Calculated properties

alpha-quartz SiO2 (No. 154), fluorine–germanium defect pair (F_{O}–Ge_{Si}), C1-symmetric defect with net charge 0 by r²SCAN => bond length F-Si (at the defect) 1.574 Å, net spin moment 1 μB
gas-phase reaction SiMe3(NH2) → SiMe2(NH2) + Me by ωB97M-V//PBE0-D3(BJ) => bond dissociation enthalpy at 298 K 390.4 kJ/mol, Gibbs energy of reaction at 298 K and 1 bar 342 kJ/mol, Gibbs energy of reaction at 500 K and 1 bar 310 kJ/mol, Gibbs energy of reaction at 700 K and 1 bar 277 kJ/mol
the gas-phase dissociative ionization e⁻ + GaH2(SMe) → GaH(SMe) + H⁺ + 2 e⁻ by CCSD(T)//ωB97X-D3(BJ) (remark: not checked against measurements) => thermochemical threshold energy at 0 K 17.00 eV
wurtzite AlN with Hf on 2.08% of the cation sites and C on 2.08% of the anion sites, stress-free, one quasi-random Al47HfCN47 cell by r2SCAN+rVV10 => mean Bader charge of Al 2.50 e, mean Bader charge of Hf 2.36 e, mean Bader charge of N -2.48 e, mean Bader charge of C -3.04 e
gaseous methoxo(methyl)bis(methylcyclopentadienyl)zirconium (Zr(MeCp)2Me(OMe)), C atom (bonded to H, 2 C and Zr; C-C 1.42 Å, C-Zr 2.52 Å; one of 4 alike), isolated molecule by r2SCAN ΔSCF on r2SCAN+rVV10 geometries (remark: its lab check passed, but lacked some of these elements) => core-level C 1s binding energy (from the vacuum level, calibrated to one measured line) 289.71 eV, core-level C 1s binding-energy shift (relative to C bonded to 4 H in gaseous CH4) -1.13 eV, initial-state part of the C 1s shift (relative to C bonded to 4 H in gaseous CH4) 0.63 eV, final-state (screening) part of the C 1s shift (relative to C bonded to 4 H in gaseous CH4) -1.76 eV
gas-phase ion-pair formation e⁻ + Ge(OEt)2 → Ge(OEt)⁺ + OEt⁻ + e⁻ by ωB97M-V//ωB97X-D3(BJ) (remark: not checked against measurements) => thermochemical threshold energy at 0 K 8.65 eV
the first transition state in the aqueous cleavage of the Si-O bond of Si(OH)3-OB(OH)3⁻ (a cluster model of borosilicate glass) by acid hydrolysis with H3O⁺, 3 further explicit waters, etchant at 1 mol/L, associative path; at this point: Si-O forms by B3LYP-D4/C-PCM => Si-O distance (bond to the leaving group) 1.744 Å, magnitude of the imaginary frequency 167 cm-1, Si-O distance (forming bond) 2.293 Å, angle between the forming bond and the bond to the leaving group 177 degrees
Cu (Fm-3m), H-S pair (interstitial H and S on Cu's site), 108-site supercell, 2.49 Å apart, sharing no host neighbours, H beside 5 Cu by r²SCAN => displacement of S off the lattice site 0.48 Å
SiF4/m-HfO2(-111), hydroxylated (terminal OH: 2.3 nm⁻², bridging OH: 2.3 nm⁻², H2O: 2.3 nm⁻²), 0.76 intact molecules per nm² by ωB97M-V//r2SCAN+rVV10 (remark: not checked against measurements; a bond of the surface opens) => adsorption energy (negative if bound) -2.02 eV
zinc blende BP (No. 216), arsenic interstitial defect (As_{i}) by DD-RSH-CAM (remark: a lower state may be missing; not converged with the cell's size; this method missed its lab check) => transition level above valence band (+1/0) 0.67 eV, transition level below conduction band (+1/0) 1.28 eV, transition level above valence band (0/-1) 1.22 eV, transition level below conduction band (0/-1) 0.73 eV
reaction Al(acac)(CH3)2* → Al(acac)(CH3)* + CH3* on Al-terminated θ-CuAl2(001), acac: acetylacetonate by rev-vdW-DF2 (remark: this method puts whole depositions too far uphill) => reaction energy (each species adsorbed separately) -0.14 eV
aqueous species CrO3Cl2²⁻, singlet, trigonal-bipyramidal structure by ωB97M-V/SMD//B3LYP-D4 with no outer waters => HOMO energy -8.906 eV, LUMO energy (may be a diffuse state) -0.401 eV, continuum solvation energy -785.0 kJ/mol, dipole moment (about the center of mass) 0.03 D
sixth intermediate in the aqueous cleavage of the Si-N bond of Si(NH2)2F-N(SiH3)2 (a cluster model of silicon nitride) by water, 3 further explicit waters, in pure water, associative path; at this point: adduct by ωB97M-V/SMD//B3LYP-D4 => Si-N Wiberg bond order (bond to the leaving group) 0.36, intrinsic atomic orbital charge on the central Si 1.79 e, intrinsic atomic orbital charge on the leaving N -1.08 e
dissociative electron attachment to gas-phase SiCl(NH2)2 forming NH2⁻ and SiCl(NH2) by B2GP-PLYP-D3(BJ)//ωB97X-D3(BJ) (remark: not checked against measurements) => thermochemical threshold energy at 0 K 1.87 eV
alpha-MoSi2 (No. 139), boron atom occupying a silicon lattice site (B_{Si}) by GGA-PBEsol (remark: not checked against measurements) => relaxation volume -5.7 Å³, slope of the formation energy with tensile biaxial strain in the (001) plane 170 meV/%, slope of the formation energy with tensile strain under uniaxial stress along [100] 63 meV/%
single gas-phase pair of neutral Br and La atoms, lowest electronic state obtained, classical binary collision, repulsive part of the potential only, energy in the centre-of-mass frame by scalar-relativistic PBE0 (remark: not checked against measurements) => momentum-transfer cross section (at 100 eV) 5.57 Å², momentum-transfer cross section (at 300 eV) 3.40 Å², momentum-transfer cross section (at 1000 eV) 1.82 Å², momentum-transfer cross section (at 3000 eV) 0.962 Å²